low-density a-InGaZnO4 (ρ = 5.53 g/cm³), O atom (bonded to 1 In, 1 Ga and 2 Zn; 2.87 Å from the defect) at an O vacancy holding one H (charge +1; as H on metal; the missing O was bonded to 2 In and 1 Ga; nearest metals Ga at 2.0 Å, In at 2.1 Å, In at 2.7 Å, Ga at 3.0 Å and Zn at 3.3 Å) by HSE06 on r²SCAN geometries (remark: such values missed their lab check; a learned potential made the glass; the sign means little, as η is near 1) => ¹⁷O quadrupolar coupling constant C_Q 3.17 MHz
clean (110) surface of InP following HCl adsorption to a coverage of 4.1 molecules/nm², 1.47 nm² surface cell by r²SCAN+rVV10 => avg. Bader partial charge, added H on 1 P -0.43 e, r(H-P), average bond length for added H atoms bonded to 1 P 1.413 Å
O guest atom in an interstitial hole of the asymmetric 86° (8 -9 1 5)/(4 -3 -1 -15) grain boundary of A3 (hcp) Ru, rank 120 among 143 sites, lowest MLIP energy first, solute density 0.97 nm⁻² by r2SCAN (remark: not checked against measurements; the solute changed the boundary's structure) => energy change on moving the solute from its most stable site in bulk Ru to this site (negative if bound) -0.58 eV
a 6-atom Mo cluster on bare monoclinic HfO2(-111), lowest form found, unreacted with the surface by PBEsol (remark: the same calculation in r2SCAN+rVV10 missed its lab check) => energy per atom above the bulk-metal reference 2.26 eV, average binding energy per atom of the supported cluster, free-atom reference (positive = bound) 4.86 eV, splitting energy into 4-atom + 2-atom adsorbed clusters 3.58 eV, splitting energy into 3-atom + 3-atom adsorbed clusters 4.00 eV
bixbyite In2O3, K in an interstitial position (K_i), at the energy minimum of the migration path by HSE06 (remark: a rival form or path lies close; not checked against measurements) => P_min (q = +1, EF at VBM), lowest principal value of the elastic dipole tensor Pij (P > 0 for expansion) 11.6 eV, middle of the three eigenvalues of the elastic dipole P, charge state q = +1, Fermi level pinned at the VBM, P > 0 for expansion 26.6 eV, largest principal value of the elastic dipole tensor in charge state +1 with the Fermi level at the VBM (positive for lattice expansion) 26.6 eV
reaction of adsorbed IrCl with adsorbed H to give adsorbed Ir and adsorbed HCl on the (111) surface of iridium by RPBE//rev-vdW-DF2 (remark: only an estimate, as no saddle converged; the top lies below the separated reactants or products) => reaction barrier referenced to the separately adsorbed reactants 1.97 eV
Ti(CH3)Cl3* → TiCl3* + CH3* on the Si-terminated C49-TiSi2(021) surface (a < c < b) by harmonic transition-state theory on r²SCAN+rVV10//rev-vdW-DF2 (remark: the same calculation in rev-vdW-DF2 missed its lab check on barriers; DFT didn't follow the whole path) => lg(k_fwd/s⁻¹) at 200 °C 7.3, lg(k_fwd/s⁻¹) at 300 °C 8.1, lg(k_fwd/s⁻¹) at 400 °C 8.6, log10 of the reactive uptake coefficient per gas-surface collision at T = 300 °C -4.4
M-phase (P21/c) ZrO2 (100) film with 4 layers of metal ions and vacuum on both sides, clean slab by r²SCAN+rVV10 (remark: not checked against measurements) => avg. cation Bader charge, cation layer no. 1 from surface, avg. of both faces 2.58 e, avg. cation Bader charge, cation layer no. 2 from surface, avg. of both faces 2.66 e
a-Si3N4 with 4.3 NH2/nm² and 4.3 NH/nm², reaction [C5H9O2]* + Ru(tmm)(CO)3 → [C5H9O2]Ru(tmm)(CO)2* + CO (Ru(tmm)(CO)3 = tricarbonyl(trimethylenemethane)ruthenium) at a full inhibitor layer of pivalic acid (bound by tBuCOOH + NH2* → C5H9O2* + NH3; 3.4 per nm²), less one molecule per cell,, 1.16 nm² supercell, gas pressure 10 Pa by transition-state theory on optB88-vdW//r²SCAN+rVV10 (remark: not checked against measurements; its edge-sharing tetrahedra may be unusually reactive; one patch of a glass that a learned potential made; the slab has a lower form; with estimated vibrations) => Arrhenius activation energy for reaction from the adsorbed state (250 °C) 1.80 eV, log10 k_fwd (k_fwd in s⁻¹, adsorbed reactant) at 250 °C -3.9, log10 of the rate constant of the reverse reaction in s⁻¹ at 250 °C 10.4, decadic logarithm of the reaction probability per incident molecule at 250 °C -13.2
Mg-Hf co-doped wurtzite Al0.67Sc0.33N with 2.08% Mg and 2.08% Hf on the cation sites, zero pressure, one Al30Sc16HfMgN48 SQS, single-domain state by r²SCAN+rVV10 => clamped-ion contribution to the piezoelectric constant e33 -0.50 C/m², internal-relaxation part of the piezoelectric stress coefficient e33 3.12 C/m², elastic stiffness coefficient C33, clamped-ion contribution 357 GPa
anatase TiO2 supercell of 8 formula units with 1 Bi and 1 Ta substituting for Ti, lowest-energy configuration found, zero stress, space group P1, axes of the ideal anatase cell with a ≤ b by r²SCAN+rVV10 (remark: not checked against measurements) => cell parameter a 3.779 Å, lattice constant b 3.835 Å, c 10.325 Å, volume per f.u. 37.40 Å3, maximum lattice angle deviation from 90° 0.4 °
surface reaction CH3OH_ads → CH2OH_ads + H_ads on Mo(110) with 10.7 × 10¹⁴ cm⁻² of preadsorbed F, surface cell area 1.12 nm² by r²SCAN+rVV10//rev-vdW-DF2 (remark: not checked against measurements; the layer rearranges into a lower form than its reference; the layer rearranges into a higher form than its reference, and a lower one may exist; the layer has a lower arrangement that the search missed) => ΔE_rxn (species adsorbed separately) 0.13 eV
TaN [P-6m2], freestanding (0001) thin film (t = 2.16 nm), 15 atomic layers, Ta-terminated on both sides, T = 300 K, transport along [1-100] by r2SCAN (remark: not checked against measurements; magnetic here, unlike the bulk, perhaps spuriously; functionals differ widely on its moments; another spin state competes) => width-normalized ballistic conductance 6.72 G₀/nm, ballistic conductance per unit area 0.240 ×10¹⁵ S/m², per-area ballistic conductance ratio (G/A)/(G/A)_bulk 6.72, bulk-normalized conductivity (CRTA, same τ as bulk) 6.84, G↑/(G↑ + G↓) in the ballistic limit (↑ = majority spin) 20 %
the gas-phase ligand exchange SiH3N(CH3)2 + Al(C2H5)3 → SiH3CH2CH3 + Al(N(CH3)2)(C2H5)2 by ωB97M-V//ωB97X-D3(BJ) => κ_Eck at 100 °C for the highest-lying TS 1, κ_Eck at 200 °C for the highest-lying TS 1, κ_Eck at 300 °C for the highest-lying TS 1, κ_Eck at 400 °C for the highest-lying TS 1
p(2×2) asymmetric-dimer structure of clean Ge(100), SiH2Cl2 adsorbed, 1.28 nm² supercell by r²SCAN+rVV10 => shortest chlorine–germanium distance, from the molecule to the surface 2.67 Å, maximum fractional increase in the molecule's Si-Cl bond length upon adsorption 4 %
D023 HfAl3 [I4/mmm] by optB88-vdW//rev-vdW-DF2 (remark: not checked against measurements) => harmonic formation free energy at 200 °C -0.375 eV atom⁻¹, harmonic formation free energy at 300 °C -0.369 eV atom⁻¹, harmonic formation free energy at 400 °C -0.364 eV atom⁻¹
clean Cu(111) surface, reaction BuCCH → C6H9* + H* (by C-H scission; BuCCH = 1-hexyne), 0.88 nm² supercell by RPBE//r²SCAN+rVV10 (remark: r2SCAN+rVV10 missed its lab check on barriers) => activation barrier relative to the adsorbed state 1.58 eV, TS energy relative to separated reactants 1.39 eV
an adatom of Bi on free-standing monolayer 1T-PtS2 by r²SCAN+rVV10 + SOC (remark: depends on the cell's size; its spin or shape changed in this method; such values missed their lab check) => (1+/0) charge transition level above the VBM 1.03 eV, (1+/0) charge transition level below the CBM 0.98 eV, ε(+1/0) − E_vac -5.57 eV
aqueous Ge-H bond hydrolysis in Ge(GeH3)2F-H (a Ge model cluster), neat H₂O, associative path, 3 added explicit H₂O by ωB97M-V/SMD//B3LYP-D4 (remark: this method missed its lab check; ωB97M-V's barriers for Ge and SiGe are far above those from measured etch rates) => electronic part (gas phase) of the Gibbs activation barrier at 25 °C 141.3 kJ/mol, ΔΔG‡_solv (continuum model, 25 °C) -40.6 kJ/mol, zero-point correction to the Gibbs free energy barrier at 25 °C -7.9 kJ/mol, thermal enthalpy correction to ΔG‡ (excluding ZPE) at 25 °C -1.9 kJ/mol, -TΔS term in the Gibbs free energy barrier at 25 °C 49.8 kJ/mol
orthorhombic (Pca2_1) HfO2(001) ferroelectric capacitor with Al(111) electrodes at zero bias, 8 cation planes thick, fcc Al strained to fit the film, abrupt single-domain model, polarization counted from cubic fluorite, planes counted from the interface that the polarization points away from by r²SCAN+rVV10 (remark: not checked against measurements; the electrode is strained by up to 7.3%) => cation ⟨q_Bader⟩ in cation layer 7 2.66 e, cation ⟨q_Bader⟩ in cation layer 8 2.29 e
gas-phase reaction Al(C2H5)2I → AlH(C2H5)I + C2H4 by ωB97M-V//PBE0-D3(BJ) (remark: this method missed its lab check on main-group barriers) => enthalpy of activation at 298 K for a single step 137.7 kJ/mol
CHF3/wurtzite ZnO(10-10) adsorption system, fluorinated surface with 11.9 fluorine atoms/nm², non-dissociative adsorption, θ = 0.75 nm⁻² by r²SCAN+rVV10 (remark: the surface is metastable, as it has a lower form) => E_def,surf 0.05 eV, E(adsorbate in adsorbed geometry) − E(relaxed free adsorbate) 0.02 eV, interaction term of the adsorption energy, with adsorbate and surface in their deformed geometries -0.50 eV, nonlocal dispersion contribution to the adsorption energy -0.20 eV, adsorption ΔZPE 0.02 eV, highest harmonic ν̃ of the adsorbate 3148 1/cm
gas-phase dissociative electron attachment e⁻ + NbMe4 → NbMe3 + CH3⁻ by ωB97M-V//ωB97X-D3(BJ) (remark: not checked against measurements) => thermochemical onset at 0 K 2.86 eV
gaseous P(vinyl)Cl2 by PBE0-D3(BJ) => P-C bond length (central atom to ligand) 1.803 Å, P-Cl bond length (central atom to ligand) 2.063 Å, partial charge on the central P from IAO population analysis 0.68 e, central-atom P charge from Bader charge analysis 1.66 e